Q: What does DD-PBE0 on HSE06 geometries give for interstitial Cu in alpha-Al2O3 (space group R-3c) (charge +2, spin 1/2, about Ci symmetry)?
A: The integrated spin density summed over all Al sites is 0.00 electrons, the integrated spin density summed over all Cu sites is 0.74 electrons and the integrated spin density summed over all O sites is 0.26 electrons.

Task: estimate the DD-PBE0 on HSE06 geometries result for C on Al's site in wurtzite AlN (space group P63mc) (charge -2, spin 1/2, about Cs symmetry) (remark: this charge is never the stable one).
Answer: integrated spin density summed over all Al sites 0.09 electrons, integrated spin density summed over all C sites 0.69 electrons and integrated spin density summed over all N sites 0.21 electrons